First-principles data

| crystal | symmetry | system | theory | intrinsic resistivity at 300 K [μΩ·cm] | experimental value |
|---|---|---|---|---|---|
| PV3 | Pm-3n, cubic | - | PBEsol | 48.3 | - |
| B2HfMo | Amm2, orthorhombic | in the unit cell of TaMoB2 | r2SCAN | 12.6 | - |
| Au2BaMg | R-3m, rhombohedral | - | r2SCAN | 17.0 | - |
| pyrite-type iridium(IV) oxide | - | - | r2SCAN | 18.3 | IrO2 (rutile, P42/mnm): resistivity 35 μΩ cm (bulk) |
| NSc2Y | R-3m, rhombohedral | - | PBEsol | 134.5 | - |
| SrMgZn | P4/nmm | - | PBEsol | 16.5 | - |
| Ru2Pt | P63/mmc | - | r2SCAN | 13.8 | - |
| TiZn | P4/mmm, tetragonal | - | PBEsol | 18.9 | - |
| Al3Si2Sr3Zn | P-62m, hexagonal | - | r2SCAN | 105.0 | - |
| Au2SrZn2 | I4/mmm, tetragonal | - | PBEsol | 13.9 | - |
| Ti2Nb2C3 | I4/mmm | on the lattice of Ti2W2C3 | PBEsol | 25.0 | - |
| AgCa2Mg3 | R-3m, rhombohedral | - | PBEsol | 9.9 | - |
| CaLaS2 | P4/mmm, tetragonal | - | r2SCAN | 15.2 | - |
| BaPdSnSi2 | I4mm | on the lattice of BaPdGeSi2 | r2SCAN | 18.0 | - |
| TiW2 | Fd-3m, cubic | - | r2SCAN | 11.4 | - |
| La3Zn2 | I4/mmm, tetragonal | - | PBEsol | 81.6 | - |